{"compound": "C6H5FN2", "space_group": "P-1", "method": "rVV10", "arithmetic mean of the Voigt and Reuss shear moduli [GPa]": 5.45, "polycrystalline Young's modulus (Hill) [GPa]": 14.47, "Poisson's ratio from the Hill-averaged bulk and shear moduli": 0.327}
{"compound": "Al3 As1 In1 Sb3", "space_group": "#156", "method": "MACE-MPA-0 (machine-learned potential)", "arithmetic mean of the Voigt and Reuss shear moduli [GPa]": 22.69, "polycrystalline Young's modulus (Hill) [GPa]": 59.00, "elastic tensor component C11 [GPa]": 77.59, "elastic tensor component C12 [GPa]": 35.64, "elastic tensor component C13 [GPa]": 29.37, "elastic tensor component C33 [GPa]": 100.8}
{"compound": "Ga1 Mg1 Pd4 Zn2", "space_group": "#65", "method": "PET-OMat-S (machine-learned potential)", "arithmetic mean of the Voigt and Reuss shear moduli [GPa]": 41.30, "polycrystalline Young's modulus (Hill) [GPa]": 111.8, "highest zone-center phonon frequency of the computed cell [1/cm]": 281.9, "energy difference ΔE with respect to the P4/mmm ordered configuration [meV per atom]": -0.873, "Poisson's ratio from the Hill-averaged bulk and shear moduli": 0.353, "longitudinal wave velocity of the polycrystalline aggregate [km/s]": 4.485}
{"compound": "Ba1 S5 Sr4", "space_group": "#139", "method": "PET-OMat-S (machine-learned potential)", "arithmetic mean of the Voigt and Reuss shear moduli [GPa]": 29.87, "polycrystalline Young's modulus (Hill) [GPa]": 73.59, "elastic tensor component C11 [GPa]": 83.40, "elastic tensor component C12 [GPa]": 36.02, "elastic tensor component C13 [GPa]": 17.81, "elastic tensor component C33 [GPa]": 101.8}
{"compound": "As1 Br1 Pb1 Sr1", "space_group": "#160", "method": "rev-vdW-DF2", "arithmetic mean of the Voigt and Reuss shear moduli [GPa]": 15.13, "polycrystalline Young's modulus (Hill) [GPa]": 38.17, "elastic tensor component C11 [GPa]": 58.84, "elastic tensor component C12 [GPa]": 16.54, "elastic tensor component C13 [GPa]": 17.00}
{"compound": "In4TeSeS2", "space_group": "P1", "method": "MACE-MPA-0+D3(BJ) (machine-learned potential)", "arithmetic mean of the Voigt and Reuss shear moduli [GPa]": 14.39, "polycrystalline Young's modulus (Hill) [GPa]": 36.38, "highest zone-center phonon frequency of the computed cell [1/cm]": 279.9, "energy difference ΔE with respect to the Cm arrangement having 50% dissimilar-atom pairs [meV per atom]": 3.659, "Poisson's ratio from the Hill-averaged bulk and shear moduli": 0.264}
{"compound": "K1 O3 Ru1", "space_group": "#148", "method": "MACE-MPA-0 (machine-learned potential)", "arithmetic mean of the Voigt and Reuss shear moduli [GPa]": 22.54, "polycrystalline Young's modulus (Hill) [GPa]": 60.06, "elastic tensor component C11 [GPa]": 155.3, "elastic tensor component C12 [GPa]": 96.98, "elastic tensor component C13 [GPa]": 29.50, "elastic tensor component C33 [GPa]": 47.67}
{"compound": "Cd2 Mg2 S1 Se2 Te1", "space_group": "#38", "method": "PET-OMat-S (machine-learned potential)", "arithmetic mean of the Voigt and Reuss shear moduli [GPa]": 14.77, "polycrystalline Young's modulus (Hill) [GPa]": 39.74, "Poisson's ratio from the Hill-averaged bulk and shear moduli": 0.345, "longitudinal wave velocity of the polycrystalline aggregate [km/s]": 3.843, "transverse elastic wave velocity in the polycrystal [km/s]": 1.870, "θD^el [K]": 203.5}
{"compound": "Cd4 Mg1 Se4 Te2 Zn1", "space_group": "#25", "system": "pressure: 3 GPa", "method": "PBEsol", "arithmetic mean of the Voigt and Reuss shear moduli [GPa]": 14.01, "polycrystalline Young's modulus (Hill) [GPa]": 39.07, "Poisson's ratio from the Hill-averaged bulk and shear moduli": 0.395, "longitudinal wave velocity of the polycrystalline aggregate [km/s]": 3.780, "transverse elastic wave velocity in the polycrystal [km/s]": 1.576}
{"compound": "Ti4Al2Sn5Ge", "space_group": "Cm", "method": "PET-OMat-S (machine-learned potential)", "arithmetic mean of the Voigt and Reuss shear moduli [GPa]": 48.59, "polycrystalline Young's modulus (Hill) [GPa]": 123.0, "Poisson's ratio from the Hill-averaged bulk and shear moduli": 0.266, "longitudinal wave velocity of the polycrystalline aggregate [km/s]": 4.851, "transverse elastic wave velocity in the polycrystal [km/s]": 2.741, "θD^el [K]": 337.2}
{"compound": "Cu1 F1 Se1 Sr1", "space_group": "#129", "method": "PET-MAD-S 1.6 (machine-learned potential)", "arithmetic mean of the Voigt and Reuss shear moduli [GPa]": 31.21, "polycrystalline Young's modulus (Hill) [GPa]": 80.83, "elastic tensor component C11 [GPa]": 127.0, "elastic tensor component C12 [GPa]": 31.11, "elastic tensor component C13 [GPa]": 49.05, "elastic tensor component C33 [GPa]": 83.78}
{"compound": "Al2 Mn5", "space_group": "#166", "method": "SevenNet-0 (machine-learned potential)", "arithmetic mean of the Voigt and Reuss shear moduli [GPa]": 53.80, "polycrystalline Young's modulus (Hill) [GPa]": 140.7, "elastic tensor component C11 [GPa]": 194.2, "elastic tensor component C12 [GPa]": 81.58, "elastic tensor component C13 [GPa]": 75.00, "elastic tensor component C33 [GPa]": 247.3}